crystal  functional  minimum W-W distance [Å]
Σ3 (110) twist grain boundary in bcc W  r²SCAN  2.72